(0001) surface of GaN with three quarters of the topmost gallium atoms capped by OH and the remainder by H2O, etch step *Ga + *OH + HCl(g) → *Ga-Cl + H2O(g) (HCl turning OH into H2O), 1.05 nm² surface cell
functional: rev-vdW-DF2//r2SCAN+rVV10
remark: not checked against measurements; a higher saddle may lie on the way; other bonds change too; the polar slab has an unscreened field; the saddle covers only a later part of the step; the saddle may be that of another motion; the surface is metastable, as it has a lower form
activation energy from the initial state: 0.10 eV
transition-state energy vs. reactants at infinite separation: -0.49 eV

orthorhombic Mo2C [Pbcn, #60], tungsten diffusing interstitially, a < c < b
functional: r2SCAN meta-GGA
Bader charge of W in the lowest-energy configuration: 0.91 e
m_W, lowest-energy state: 0.0 μB
defect relaxation volume in the ground state: 16.6 Å³
minimum W-C distance in the ground state: 2.08 Å

amorphous SiO2 with 4.1 OH per 100 Å² of surface, reaction O-H* + Ru(tmm)(CO)3 → O-Ru(CO)3(tmm·H)* (Ru(tmm)(CO)3 = tricarbonyl(trimethylenemethane)ruthenium) at a full inhibitor layer of 1,3-dimethylimidazol-2-ylidene (bound by IMe + H* → C5H9N2*; 0.7 per nm²), in-plane cell area 1.45 nm², pressure of the gas 10 Pa
functional: transition-state theory on ωB97M-V//r2SCAN+rVV10
remark: not checked against measurements; one patch of a glass that a learned potential made; the product can fall back, so it assumes a further step that takes 1 s; the slab has a lower form; with estimated vibrations
base-10 logarithm of the per-site net rate in s⁻¹ at 150 °C, assuming no competing reactions: -10.1
base-10 logarithm of the per-site net rate in s⁻¹ at 250 °C, assuming no competing reactions: -9.2
base-10 logarithm of the per-site net rate in s⁻¹ at 350 °C, assuming no competing reactions: -10.0

an isolated pair of neutral Fe and Hg atoms, lowest electronic state found, relative to the separate atoms
functional: scalar-relativistic PBE0
remark: not checked against measurements
interaction energy ΔE_int at 1.4 Å: 33.72 eV
interaction energy ΔE_int at 1.5 Å: 22.64 eV
interaction energy ΔE_int at 1.6 Å: 15.02 eV
interaction energy ΔE_int at 1.8 Å: 6.449 eV
interaction energy ΔE_int at 2 Å: 2.625 eV
interaction energy ΔE_int at 2.2 Å: 0.996 eV

amorphous multicomponent oxide with In, Ga and Zn cations in a mole ratio of 2:2:1, In atom (bonded to 6 O at 2.09 to 2.43 Å), defect-free quenched configuration #2
functional: LAK on r2SCAN geometries
remark: such values missed their lab check, which had only other elements; a learned potential made the glass; the sign means little, as η is near 1
C_Q(¹¹⁵In): 169 MHz

interstitial O in a TaN(001)/a-HfO2/TaN(001) stack, in the electrode, 3.3 Å from interface 1, 8.0×10¹³ cm⁻²
functional: HSE06 hybrid DFT
remark: one site in one model; includes a wider rearrangement of the stack; not checked against measurements
defect formation energy for electrons exchanged with the electrode Fermi level, with respect to O2 molecules: -0.53 eV

WHO2Cl on the (110) surface of tungsten
functional: RPBE//rev-vdW-DF2
remark: the same calculation in rev-vdW-DF2 missed its lab check; some starts fell apart, so it may be short-lived
formation energy relative to W(s), HCl(g), H2O(g) and H2(g): -2.67 eV

Si27C18O45H54 model of porous organosilicate glass (SiCOH) with two methyls for every three silicon atoms, reaction Si-CH3 + H2O → Si-OH + CH4 of one molecule with one Si-CH3 bond, molecule in place before attack on Si with 3 O and 1 C ligands, at one bond of length 1.83 Å selected for a low TS, leaving C attached to 3 H and 1 Si at 110°, 110° and 112° relative to the bond
functional: r2SCAN+rVV10
remark: the glass is a bond-switching model
Bader charge on the attacked Si atom: 3.15 e
q_Bader(leaving C): -0.78 e
Bader charge q of the O from the incoming molecule: -1.25 e
Bader effective charge of the H atom that undergoes transfer: 0.60 e

fluorine-on-oxygen substitutional defect in InGaZnO4 (amorphous, low density, 5.53 g/cm³), site: O, original bonds: In 2.13/2.16/2.22/2.34 Å, Fermi level: CBM, reference states: ½F2 and ½O2
functional: HSE06 (relaxed in HSE06)
remark: a learned potential made the glass; not checked against measurements; one site in one model; the ion has left its site, so it's more like an interstitial near a neutral vacancy; includes a lasting rearrangement of the glass
energy of formation for charge state -1: -0.52 eV

wurtzite Zn0.67Mg0.33O(0001) film sandwiched between N-terminated NbN(111) electrodes under short-circuit conditions, 8 cation layers thick, ordered alloy with minority cations in zigzag chains, rock-salt NbN strained to match the film, abrupt interfaces, single domain
functional: LDA on r2SCAN+rVV10 geometries
remark: the same calculation in HSE06 missed its lab check; an electrode reconstructed; a band edge is near the Fermi level in r2SCAN+rVV10, so carriers may spill into the film
electron Schottky barrier height with polarization pointing away from the interface: -0.15 eV
n-type SBH (polarization into the interface): 0.01 eV
hole Schottky barrier height with polarization pointing away from the interface: 1.82 eV
hole injection barrier at the electrode to which the polarization points: 1.66 eV

AlH2* + CuI* -> AlH2I* + Cu* on Al-terminated θ-CuAl2 (001)
functional: optB88-vdW//rev-vdW-DF2
remark: this method puts whole depositions too far uphill; the surface itself rearranges
ΔE_rxn (species adsorbed separately): 0.24 eV

ZrO2(001) (monoclinic, hydroxylated, bridging OH at 7.5 nm⁻²), Mo atom (in ClMoO2; bonded to 2 O and Cl, and to 3 O of the surface) of the adsorbed product of the step O-H* + MoO2Cl2 → O-MoO2Cl* + HCl, coverage 0.93 × 10¹⁴ cm⁻²
functional: PBEsol ΔSCF on r2SCAN+rVV10 geometries
remark: its lab check passed, but had no case like this; its calibration, in a metal, may not carry over; the product may have lower forms; less sure, as electrons probably drifted into a level that the hole pulls down; functionals disagree widely; less sure for a transition metal in a compound
Mo 3d5/2 XPS binding energy referred to the vacuum level of the surface before adsorption and calibrated to a single measured peak: 236.90 eV

hydroxylated α-Al2O3(0001), with 5.1 terminal OH and 5.1 bridging OH per nm², reaction O-H* + SiMe3(NMe2) → O-SiMe3* + HNMe2 (first ligand exchange), 1.37 nm² surface cell
functional: r2SCAN+rVV10
net Bader charge of the reacting O atom at the saddle point: -1.56 e
net Bader charge of the reacting H atom at the saddle point: 0.54 e
net Bader charge of the reacting Si atom at the saddle point: 2.98 e
net Bader charge of the reacting N atom at the saddle point: -1.40 e

gaseous MoOBr2, name: dibromooxomolybdenum
functional: ωB97M-V//ωB97X-D3(BJ)
Mo 4d character of the added electron's orbital in the geometry-optimised anion: 77 %
Mo 5s character of the added electron's orbital in the geometry-optimised anion: 18 %
rms radius of the added electron's orbital at the anion equilibrium geometry: 1.5 Å

amorphous In-Ga-Zn oxide (In:Ga:Zn = 2:3:1), O atom (bonded to 3 Ga; 3.46 Å from the defect) at an O vacancy holding one H (charge +1; as H on metal; the missing O was bonded to 2 In and 1 Ga; nearest metals Ga at 1.7 Å, In at 2.1 Å, In at 3.3 Å, In at 3.5 Å and Ga at 3.6 Å)
functional: HSE06 on r2SCAN geometries
remark: such values missed their lab check; a learned potential made the glass
¹⁷O quadrupolar coupling constant C_Q: 5.79 MHz

anatase TiO2 [I4_1/amd, #141], V_Ti center, charge -4, atom: Ti with 6 O at 1.80 to 2.17 Å, 2.9 Å from the defect
functional: PBEsol ΔSCF on r2SCAN geometries
remark: such values missed their lab check, which had only other elements
Ti 2p core-level shift (CLS) referenced to the ideal bulk crystal: -0.70 eV

H-passivated Si(100)-(2×1), each dimer atom bonded to one H, reaction Si-H* + ZrCl4 → Si-ZrCl3* + HCl (ligand exchange on a hydrogen-ended surface), 1.18 nm² surface cell
functional: r2SCAN+rVV10
remark: not checked against measurements
forward reaction barrier from the adsorbed state: 1.64 eV
saddle-point energy relative to the separated reactants: 1.17 eV
reverse barrier from the adsorbed products: 0.20 eV
overall kinetic barrier for reaction and desorption (largest cumulative climb between any state and a later one): 1.86 eV

Mo [Im-3m], solute Mn on the (110) surface, unreconstructed, with the step along [1-11], on the vicinal (5 4 -1) surface with terraces 11.5 Å wide, one Mn per 8.1 Å of step, with Mn in place of a top-layer Mo atom at the step's foot
functional: RPBE on rescaled PBEsol geometries
local magnetic moment on Mn: 2.6 μB

bare (0001)-oriented cobalt surface, surface Co atom (bonded to 9 Co, and to 2 C and O of the adsorbate; 0.1 Å above the adsorbate-free surface's top heavy atom) beside intact adsorbed acetylacetone (enol), coverage 1.19 × 10¹⁴ cm⁻²
functional: r2SCAN+rVV10
lower end of the Co–Co bond-length range: 2.42 Å
longest Co–Co bond: 2.56 Å
min. Co-C bond length (C in adsorbate): 1.97 Å
longest surface–adsorbate Co–C bond: 2.31 Å
Co(surface)-O(adsorbate) bond distance: 2.23 Å

reaction Ti(CH3CH(CH3)O)3(NH3)* → Ti(CH3CH(CH3)OH)(CH3CH(CH3)O)2(NH2)* on N/Ti-terminated TiN(100)
functional: optB88-vdW//rev-vdW-DF2
remark: this method puts whole depositions too far uphill
ΔE_rxn (species adsorbed separately): 0.50 eV

cubic RhAl [Pm-3m, #221], Rh_i center
functional: LAK + defect scattering theory
remark: not checked against measurements; a host atom left its site as it relaxed
residual resistivity increase per at.% of defects, dilute limit: 49.7 μΩ cm per at.%

the gas-phase oxidative addition Ru(C2H5)Cp(CO) + SiH2Cl2 → RuH(SiHCl2)(C2H5)Cp(CO)
functional: ωB97X-D3(BJ)
remark: the bond is only partly broken in the product
Ru Hirshfeld charge (product): 0.31 e

amorphous In-Ga mixed oxide with a molar In-to-Ga ratio of 3:1, In atom (bonded to 6 O; 2.72 Å from the defect) at an O vacancy holding two H (charge +2; as one H on metal and a hydroxyl; the missing O was bonded to 1 In and 2 Ga; nearest metals In at 1.8 Å, Ga at 1.8 Å, Ga at 2.7 Å, Ga at 2.9 Å and Ga at 3.5 Å)
functional: LAK on r2SCAN geometries
remark: such values missed their lab check, which had only other elements; a learned potential made the glass
C_Q(¹¹⁵In): 197 MHz

gas-phase reaction Si(nPr)(OMe)3 + H2O → Si(nPr)(OH)(OMe)2 + MeOH
functional: ωB97M(2)//PBE0-D3(BJ)
remark: not checked against measurements; the barrier from the reactants' complex may be much higher
single-step enthalpy of the transition state relative to separated reactants at 298 K: 96.5 kJ/mol